Computed values

Calculations on Ti3Pt3ZnSb2 in P3m1 (compare: mixture) with RPBE yield a V0 (RPBE) of 20.01 Å^3/atom and a RPBE formation energy of -0.695 eV/atom. Calculations on LuCoSi in Pnma with r2SCAN meta-GGA yield a shear modulus of 76 GPa and a Young modulus of 189 GPa. Calculations on Fe3Ir4Be in P-3m1 with r2SCAN meta-GGA (remark: the magnetic order is undecided) yield a maximum atomic magnetic moment μ_max of 3.34 Bohr magnetons, a net magnetization of 0.00 T, an unsigned degree of spin polarisation at EF of 0.0 % and an energetic preference for ferromagnetism over the lowest-lying alternative ordering of -125 meV per magnetic atom. Calculations on PdSnF8 in Imm2 (compare: mixture) with DFT (PBEsol) yield a PBEsol equilibrium volume of 13.25 Å^3/atom and a formation energy calculated with the PBEsol functional of -1.752 eV/atom.